InGaAlP3 (Pm), Ge_{Ga} defect (site 1 of 2), 1 in 4 by r²SCAN+rVV10 => ΔE_sub 1.72 eV
Ba4PBiO (I4mm), Sb_{Bi} defect, 1 in 5 by hybrid DFT (HSE06) => ΔE_sub -0.27 eV
GeBi4S7 (Cm), As_{Bi} defect (site 2 of 4), 1 in 12 by r²SCAN+rVV10 => ΔE_sub 0.70 eV
hexagonal Sb2Te, P_{Te} defect (6-fold site), 1 in 12 by r²SCAN+rVV10 (remark: doubtful: it includes the strain energy of another functional's geometry) => ΔE_sub 0.70 eV
Pt3ZrTeSe7 (P3m1), P substituting for Se (site 7 of 7), 1 in 21 by rVV10 => ΔE_sub 0.13 eV
Hf3Zn3N (Fd-3m), Ga_{Zn} defect (12-fold site), 1 in 12 by hybrid DFT (HSE06) => ΔE_sub -0.43 eV
LiP (P21/c), Ca_{Li} defect (9-fold site), 1 in 32 by hybrid DFT (HSE06) => ΔE_sub 0.60 eV
TiSn4S5Se5 (P3m1), Br_{Se} defect (site 3 of 5), 1 in 15 by PET-OMat-S+D3(BJ) (machine-learned potential) => ΔE_sub -0.56 eV
Mg6LaCu2 (P4/mmm), Au_{Mg} defect (site 2 of 3), 1 in 24 by DFT (LDA) (remark: doubtful: it includes the strain energy of another functional's geometry) => ΔE_sub -1.29 eV
NiHgF6 (R-3), Ga_{Hg} defect, 1 in 4 by DFT (PBEsol) => ΔE_sub -4.16 eV
TaMo3 (P-1), W_{Mo} defect (site 3 of 4), 1 in 24 by DFT (r2SCAN) => ΔE_sub 0.11 eV
BaCaAg2As2 (P-3m1), Au_{Ag} defect, 1 in 8 by DFT (PBEsol) => ΔE_sub -0.35 eV
D022 NbPd3 (I4/mmm), Al substituting for Nb, 1 in 9 by hybrid DFT (HSE06) => ΔE_sub -0.81 eV
InGa6As7 (Imm2), Si substituting for As (site 4 of 4), 1 in 14 by DFT (r2SCAN) => ΔE_sub 1.58 eV
Ca2Ru2O7 (I41/amd), Gd_{Ca} defect, 1 in 8 by DFT (r2SCAN) (remark: doubtful: the cell isn't fully relaxed) => ΔE_sub -5.71 eV
Ti3Se4 (P63/m), Zr_{Ti} defect, 1 in 12 by r²SCAN+SOC (remark: doubtful: it includes the strain energy of another functional's geometry) => ΔE_sub -0.31 eV